DFT results

DFT-r2SCAN run on SrPd3S4 in Pm-3n, neutral v_S finished: change in net spin moment caused by a single vacancy = 0.00 μ_B
r2SCAN+rVV10 run on RhAsSe in P21, neutral v_Se finished: change in net spin moment caused by a single vacancy = 0.00 μ_B
DFT-r2SCAN run on Bi2SiO5 in Cmc21, neutral O vacancy finished: change in net spin moment caused by a single vacancy = 0.00 μ_B
DFT-r2SCAN run on CrAl3C3 in P63/mmc, neutral v_C finished: change in net spin moment caused by a single vacancy = 0.00 μ_B
DFT-r2SCAN run on InBO3 in R3, neutral v_O finished: change in net spin moment caused by a single vacancy = 0.00 μ_B
r2SCAN+rVV10 run on NaNbMo3Se6S2 in P63/mmc, neutral Se vacancy finished: change in net spin moment caused by a single vacancy = 0.00 μ_B
r2SCAN+rVV10 run on Ac3BiS3 in R3c, neutral v_S finished: change in net spin moment caused by a single vacancy = 0.00 μ_B
r2SCAN+rVV10 run on Tl2CaTe2 in R-3m, neutral v_Ca finished: change in net spin moment caused by a single vacancy = 0.00 μ_B
r2SCAN+U run on Ti2Si2O7 in C2/m, neutral v_Ti finished: change in net spin moment caused by a single vacancy = 0.00 μ_B
DFT-r2SCAN run on Al(SO4)F in P-1, neutral v_O finished: change in net spin moment caused by a single vacancy = 0.00 μ_B
r2SCAN+rVV10 run on KBiS2 in R-3m, neutral v_Bi finished: change in net spin moment caused by a single vacancy = 1 μ_B
r2SCAN+rVV10 run on LiSr3AlSb2Se2 in P2/m, neutral v_Se finished: change in net spin moment caused by a single vacancy = 0.00 μ_B
DFT-r2SCAN run on Na3H5Se4O16 in P-1, neutral v_O finished: change in net spin moment caused by a single vacancy = 0.00 μ_B
DFT-r2SCAN run on Ti3VO6 in Pc, neutral O vacancy finished: change in net spin moment caused by a single vacancy = 0.18 μ_B
DFT-r2SCAN run on Co2GaO6 in P42/mnm, neutral v_O finished: change in net spin moment caused by a single vacancy = -2 μ_B
r2SCAN+rVV10 run on Lu2ZnSe4 in P-3m1, neutral v_Se finished: change in net spin moment caused by a single vacancy = 0.00 μ_B